Calculated properties

compound; symmetry; case; theory; remark; result
AlPr₂O₃N; I4mm; -; r²SCAN; -; ΔHf -3.0 eV atom⁻¹
Ga₂NaKO₄; C2; zinc atom occupying a gallium lattice site; derived from HSE06, and from the study of a defect (r²SCAN, against HSE06's band edges, with one trapped carrier's self-interaction removed); -; ΔE between dopant acceptor level EA and nearest band edge 1.80 eV
Ag15Cd4O20; R3c; neutral O vacancy, O-rich; r²SCAN; -; formation enthalpy 0.6 eV
Bi₂Se₂S; P3̄c1; -; rev-vdW-DF2; -; ΔHf -0.4 eV atom⁻¹
Lu₂BaO₄; Cmcm; -; r²SCAN; -; volume per atom 15 Å³/atom
GaO₂H₂F; P1̄; (111̄) surface plane, against: InP; band alignment in DD-RSH-CAM (as a correction to r²SCAN+rVV10); about 0.5 eV more on a face of like energy; "DD-RSH-CAM Ec − Ec(InP) 0.76 eV; lowest charge-injection barrier Φ_min from InP at the DD-RSH-CAM level 0.76 eV"
Ta₂CdF₁₂; P1̄; -; HSE; -; theoretical band-gap energy 8.2 eV
BeTe; P4₂/mnm; (100) surface plane; r²SCAN+rVV10; -; γ_surf 0.4 J m⁻²
Ba₄SiTe₂; I4̄2d; (312) surface plane; r²SCAN; -; γ_surf 0.5 J m⁻²
IrO₂; P3̄m1; -; r²SCAN; the magnetic order is undecided; "maximum local magnetic moment 0.17 μ_B; saturation magnetization 0.13 T; abs(P(EF)) 6 %; energy of the lowest non-ferromagnetic order relative to the ferromagnetic state 1 meV per magnetic atom"
PdSrSi; P2₁3; (110) surface plane; r²SCAN; -; γ_surf 1.1 J m⁻²
Sr18AgAu32; Pmm2; -; r²SCAN+rVV10; -; ΔHf -0.7 eV atom⁻¹